First-principles data

[r²SCAN] CeHf7O16 (P1, #1), (010) facet (remark: may be polar): surface energy = 1.46 J/m2
[r2SCAN+rVV10] Ba2Bi (I4/mmm, #139), (110) facet: surface energy = 0.57 J/m2
[r²SCAN] La4O4Se2S (Amm2, #38), (302) facet (remark: may be polar): surface energy = 0.75 J/m2
[r²SCAN] Ba4LaO(BO3)3 (Cm), (20-1) surface: surface energy = 0.50 J/m2
[GGA-PBEsol] chromium monosilicide (CrSi) (P213, #198), (111) facet, spin-restricted: surface energy = 2.78 J/m2
[r2SCAN+rVV10] InAlS2 (P3m1, #156), (0001) facet: surface energy = 0.08 J/m2
[r2SCAN+rVV10] RhPt3Sb8 (P2/m, #10), (100) facet: surface energy = 1.22 J/m2
[r²SCAN] Sr9Sn3N2 (P-3m1, #164), (0001) facet: surface energy = 0.51 J/m2